First-principles data

RbLiZnO2 (space group I-4m2) by DFT-r2SCAN -> slope of E_g versus pressure 79.3 meV/GPa, theoretical band-gap deformation potential dE_g/d ln V -4.38 eV, theoretical change in the smallest direct energy gap per unit volumetric strain -3.41 eV, bulk modulus 55.3 GPa
MnTiVSe2S2 (space group Cm) by DFT-r2SCAN -> slope of E_g versus pressure -7.8 meV/GPa, theoretical band-gap deformation potential dE_g/d ln V 0.48 eV, theoretical change in the smallest direct energy gap per unit volumetric strain 1.87 eV, logarithmic derivative of the magnetic moment with respect to volume 0.39, bulk modulus 62.2 GPa